Computed values

monoclinic gallium sesquiselenide(0 1 0), slab thickness = 11.7 Å by GGA-PBEsol → ionization potential (IP) 5.40 eV
trigonal MoSTe in No. 164, isolated sheet, N = 4 layers by vdW-DF-cx → ionization potential (IP) 5.10 eV
Ba3GaN3, (0001) slab, ~8 Å thick, indexed on the ordered crystal's axes, outermost Ga replaced by Sc by GGA-PBE → ionization potential (IP) 2.38 eV
rhombohedral BiSbSe2Te in No. 160, isolated sheet, 1 ML by optB88-vdW → ionization potential (IP) 5.79 eV